Calculated properties

S2 Sn1 Sr1 (010) surface (P2_1/c), 5.8 Å slab / r2SCAN / surface energy σ: 0.3 J m-2
Co1 Si1 Ti1 (001) surface (Pnma), 13.8 Å slab / rev-vdW-DF2 (remark: doubtful: it includes the strain energy of another functional's geometry) / surface energy σ: 3.0 J m-2